Computed values

Task: estimate the r²SCAN+rVV10//rev-vdW-DF2 result for the loss of one H atom from adsorbed CH3CH2CH to the Ru(10-11) surface, leaving CH3CH2C* and H* (remark: the same calculation in rev-vdW-DF2 missed its lab check).
Answer: activation barrier relative to the adsorbed reactant 0.20 eV